{"compound": "trigonal GaCo₂Ge₂", "space_group": "P3̄m1, trigonal", "method": "SevenNet-l3i5 (machine-learned potential)", "formation energy from the elements [eV atom⁻¹]": -0.2}
{"compound": "monoclinic CVMo", "space_group": "P2/m, monoclinic", "method": "vdW-DF-cx", "atomic volume [Å³ per atom]": 12}
{"compound": "CdZn4S5", "space_group": "R3m", "method": "DFT-r2SCAN", "atomic volume [Å³ per atom]": 21}
{"compound": "orthorhombic MoW₂TaP₄", "space_group": "Amm2, orthorhombic", "method": "r2SCAN+SOC", "density of states N(E) averaged over approximately EF ± 0.2 eV [states/eV per atom]": 0.351}
{"compound": "trigonal Al₂HfSc₃C₂", "space_group": "P3m1, trigonal", "system": "in the Sc₃HfSn₂C₂ lattice", "method": "mBEEF", "density of states N(E) averaged over approximately EF ± 0.2 eV [states/eV per atom]": 0.451}
{"compound": "tetragonal AlHg₂AgSe₄", "space_group": "I4̄2m, tetragonal", "method": "DFT-r2SCAN", "me* [m_e]": 0.06}
{"compound": "cubic CuAg₇", "space_group": "Fm3̄m, cubic", "method": "GFN1-xTB (tight binding)", "atomic volume [Å³ per atom]": 18}
{"compound": "rhombohedral ZnCdLi₂Sb₂", "space_group": "R3m, rhombohedral", "method": "PET-MAD-S 1.6 (machine-learned potential)", "elastic stiffness c44 [GPa]": 24.71, "νH": 0.232, "longitudinal wave velocity of the polycrystalline aggregate [km s⁻¹]": 3.876, "transverse acoustic velocity vT in polycrystalline form [km s⁻¹]": 2.290, "Debye temperature (elastic) [K]": 265.7}
{"compound": "orthorhombic MoZrSiGe", "space_group": "Pmm2, orthorhombic", "method": "DFT-PBEsol", "Debye temperature (elastic) [K]": 404.4}
{"compound": "tetragonal PbSi₄C₅", "space_group": "I4̄m2, tetragonal", "method": "optB88-vdW", "remark": "doubtful", "me* [m_e]": 0.34}
{"compound": "cubic TiCa₆O₈", "space_group": "Fm3̄m, cubic", "method": "PET-OMat-S (machine-learned potential)", "remark": "without LO-TO splitting", "ω_max(Γ) [1/cm]": 557}
{"compound": "tetragonal CdBaAsH", "space_group": "P4/nmm, tetragonal", "method": "DFT-HSE06", "lowest optical phonon frequency at Γ (imaginary shown as negative) [1/cm]": 58.54}
{"compound": "trigonal Zr₂O", "space_group": "P3̄1m, trigonal", "method": "DFT-r2SCAN", "cell parameter a [angstrom]": 5.629, "lattice parameter c [angstrom]": 5.210, "density [g/cm³]": 6.914, "average nearest-neighbor distance ⟨dNN⟩ [angstrom]": 2.278}
{"compound": "cubic AlNiMoNb", "space_group": "F4̄3m, cubic", "method": "DFT-HSE06", "computed band gap [eV]": 0.0}
{"compound": "hexagonal Al₃PdLa₃Si₂", "space_group": "P6̄2m, hexagonal", "method": "DFT-HSE06", "lowest optical phonon frequency at Γ (imaginary shown as negative) [1/cm]": 77.92}
{"compound": "tetragonal InSc₂N₃", "space_group": "I4/mmm, tetragonal", "system": "(001) biaxial strain, ε = +1.5%", "method": "DFT-PBEsol", "atomic volume [Å³ per atom]": 12}
{"compound": "zinc-blende InSb", "space_group": "F-43m", "system": "+3.6% uniaxial strain along [110], other dimensions held", "method": "DFT (LDA)", "computed band gap [eV]": 0.0, "measured": "unstrained InSb (F-43m): band gap 0.17 eV (298 K)"}
{"compound": "orthorhombic Ga₃In₂P₂As₃", "space_group": "Imm2, orthorhombic", "system": "(001) biaxial strain, ε = +1%", "method": "optB88-vdW", "atomic volume [Å³ per atom]": 26}
{"compound": "orthorhombic La₂Mg", "space_group": "Cmcm, orthorhombic", "method": "N12-SX", "computed band gap [eV]": 0.0}
{"compound": "tetragonal Zn₂AgY₃", "space_group": "P4/mmm, tetragonal", "method": "DFT-r2SCAN", "density of states N(E) averaged over approximately EF ± 0.2 eV [states/eV per atom]": 0.771, "polarization-averaged intraband plasma energy [eV]": 3.687, "unscreened plasma energy in the basal plane [eV]": 3.823, "Drude plasma energy ħω_p along the c axis [eV]": 3.398, "orientation-averaged ρλ product [10⁻¹⁶ Ω m²]": 14.73, "basal-plane ρλ [10⁻¹⁶ Ω m²]": 13.98}
{"compound": "CsBeAs", "space_group": "P-6m2", "method": "WC", "remark": "without LO-TO splitting", "ω_max(Γ) [1/cm]": 521}
{"compound": "δ-SnAu", "system": "(0001) biaxial strain, ε = +2.4%", "method": "vdW-DF", "remark": "doubtful", "E_strained − E_unstrained [meV/atom]": 7.517}
{"compound": "GePTe3", "space_group": "R-3", "system": "+3% biaxial strain in the (0001) plane", "method": "vdW-DF3-opt2", "E_strained − E_unstrained [meV/atom]": 11.70, "mean biaxial stress (tension positive) [GPa]": 2.110}
{"compound": "hexagonal Pd₃Pt", "space_group": "P6̄m2, hexagonal", "method": "DFT-PBEsol", "basal-plane ρλ [10⁻¹⁶ Ω m²]": 4.125, "c-axis resistivity scaling figure of merit (ρ0λ) [10⁻¹⁶ Ω m²]": 7.504, "E − E(Pm3̄m) [meV/atom]": 26.66}